Within r²SCAN, a neutral Se vacancy (site 4 of 4) in TlCr5Se8 (C2/m) (28-atom cell) is found to have a net spin magnetization integrated over the cell of 32 μB and a largest local magnetic moment (spin contribution) of 3.520 μB.
A neutral vacant vanadium site (Va_V) in VAg2KO4 (I-42m) (32-atom host supercell) was studied in r²SCAN (remark: doubtful: the moment doesn't fit the electron count, so bands are partly filled on this k-mesh), where its net spin magnetization integrated over the cell equals 4.332 μB and its largest local magnetic moment (spin contribution) equals 0.749 μB.
An iron dopant on a cobalt site (Fe_Co) in CuCoF6 (R-3) (substitution level 1/4) was studied in r²SCAN (remark: doubtful), where its net spin magnetization integrated over the cell equals 9 μB and its largest local magnetic moment (spin contribution) equals 3.954 μB.
A neutral vacant oxygen site (Va_O) (site 1 of 3) in IrSr3O6 (P2_1/c) (40-atom host supercell) was studied in r²SCAN (remark: not the ground state), where its net spin magnetization integrated over the cell equals 10 μB and its largest local magnetic moment (spin contribution) equals 1.333 μB.
Within r²SCAN, a neutral vacant antimony site (Va_Sb) (site 2 of 2) in Al6P3AsSb2 (Pm) (24-atom host supercell) is found to have a net spin magnetization integrated over the cell of 1.001 μB and a largest local magnetic moment (spin contribution) of 0.065 μB.
Within LDA, a bismuth dopant on a selenium site (Bi_Se) (site 4 of 4) in GaInSe2 (P3m1) (substitution level 1/16) (remark: doubtful: the moment doesn't fit the electron count, so bands are partly filled on this k-mesh) is found to have a net spin magnetization integrated over the cell of 0.556 μB and a largest local magnetic moment (spin contribution) of 0.118 μB.
Neutral interstitial barium (Ba_i) in OsPbBaO6 (P312) (27-atom host supercell) was studied in PBEsol+SOC (remark: doubtful: the moment doesn't fit the electron count, so bands are partly filled on this k-mesh), where its net spin magnetization integrated over the cell equals 1.523 μB, its largest local magnetic moment (spin contribution) equals 0.318 μB and its largest absolute orbital contribution to an atom's magnetic moment equals 0.077 μB.
Within r2SCAN+rVV10, a nickel dopant on a manganese site (Ni_Mn) in MnBaF4 (Cmc2_1) (substitution level 1/4) (remark: not the ground state) is found to have a net spin magnetization integrated over the cell of 17 μB and a largest local magnetic moment (spin contribution) of 4.391 μB.
A neutral Na-on-As antisite (next to 4 Li and 2 Na) in Cs2NaLi3As2 (Pm) (32-atom cell) was studied in r²SCAN, where its net spin magnetization integrated over the cell equals 2 μB and its largest local magnetic moment (spin contribution) equals 0.105 μB.
Within GGA-PBEsol, a vanadium dopant on a tantalum site in Ta2Mn2O7 (C2/m) (substitution level 1/6) (remark: not the ground state) is found to have a net spin magnetization integrated over the cell of 30 μB and a largest local magnetic moment (spin contribution) of 4.122 μB.
A scandium dopant on a barium site (Sc_Ba) (6-fold site) in Ba3P2O8 (R-3m) (dopant: Sc, 16.7%) was studied in vdW-DF2, where its net spin magnetization integrated over the cell equals 1 μB.
A neutral vacant indium site (Va_In) (site 1 of 2) in GaInScN3 (C2) (36-atom host supercell) was studied in AM05, where its net spin magnetization integrated over the cell equals 1.089 μB and its largest local magnetic moment (spin contribution) equals 0.133 μB.